Calculated properties

r²SCAN+U+rVV10 predicts that BaPb₂MnBr₈ (No. 10) has a hull distance of 83 meV atom⁻¹, a crystallographic density D_x of 4.94 g/cm³ and a DFT+SOC formation energy of -1.349 eV atom⁻¹.

r²SCAN+U predicts that CoCrV₄O₁₂ (No. 1) has a depth of the opposite-spin VBM below the overall VBM of 2.07 eV and an E_CBM(opposite spin) − E_CBM of 0.13 eV.

r2SCAN gives La₂Pt₃AgGe₄ (No. 115) a density of states at the Fermi level with spin-orbit coupling of 0.45 per eV per atom.

r2SCAN predicts that Y4Sc2C3S3 (C2/c) has a nearest-neighbour Sc–C distance of 2.35 angstrom, a nearest-neighbour Y–C distance of 2.48 angstrom and a nearest-neighbour Sc–S distance of 2.77 angstrom.

r²SCAN+rVV10 predicts that SrCa₂SnN (No. 123) has an average QTAIM atomic volume of Sr of 19.4 Å³, an average QTAIM atomic volume of Ca of 15.1 Å³, an average QTAIM atomic volume of Sn of 54.2 Å³ and an average QTAIM atomic volume of N of 20.6 Å³.

r2SCAN predicts that BaCuTeF (No. 129) has an average QTAIM atomic volume of Ba of 25.0 Å³, an average QTAIM atomic volume of Cu of 15.7 Å³, an average QTAIM atomic volume of Te of 36.2 Å³ and an average QTAIM atomic volume of F of 15.1 Å³.

r²SCAN+rVV10 gives Nb₂NiTe₆ (No. 12) a volume per atom of 27 Å³ per atom.

r2SCAN gives Ba₄IrSn (No. 15) a density of states at the Fermi level with spin-orbit coupling of 0.43 per eV per atom.

r2SCAN predicts that Ti₃NbAl₂ (No. 164) has a resistivity–mean free path product along the worst axis of 16.7 ×10⁻¹⁶ Ω m² and a current spin polarization of -1 %.

r²SCAN+rVV10 predicts that MnS2 (C2/m) has an electron effective mass m* (in-plane) of 0.81 m₀, an electron DOS effective mass of 4.2 m₀, an effective DOS N_c (T = 300 K) of 2.2e+20 per cm³, a separation between the lowest conduction band and the next one of the same spin of 0.09 eV, an effective mass of holes of 0.56 m₀ and an in-plane hole effective mass of 0.39 m₀.

r2SCAN predicts that ScPt₂Si₂ (No. 12) has a ħω_p (intraband, unscreened) of 4.70 eV, a minimum principal-axis bare plasma energy ħω_p,min of 4.09 eV, a position of the lowest plasmon resonance of 15.49 eV, a solar absorptivity of the opaque material of 45 %, a daylight transmission at 10 nm thickness of 30 % and a spectral width of the hyperbolic regime of 0.00 eV.

r2SCAN predicts that NdPtGa (Pnma) has a colour parameter L* of 75, a CIE a* of 4, a CIE 1976 b* coordinate of 5 and a C*_ab of 6.

r²SCAN with spin–orbit coupling predicts that SrYAgS3 (Cmcm) has a valence-band spin splitting Δ_v of 0.00 meV, an α (VB spin splitting) of 0.00 eV Å, a magnitude of the conduction-band spin splitting of 0.00 meV and a spin-splitting strength α in the conduction band of 0.00 eV Å.

r²SCAN+rVV10 gives C₆H₃Cl₂OTl (No. 5) a calculated smallest same-k valence-to-conduction gap with SOC of 3.09 eV.

r2SCAN gives MnRhSn₄ (No. 97) a principal component of the electric field gradient at the tin site of -9.79 ×10²¹ V/m² and an EFG asymmetry parameter η at the Sn site of 0.26.

r2SCAN gives Sr₂LaIrO₆ (No. 12) an absolute value of eQV_zz/h at the lanthanum nucleus of 44.1 MHz and a highest pure quadrupole resonance frequency of lanthanum of 9.11 MHz.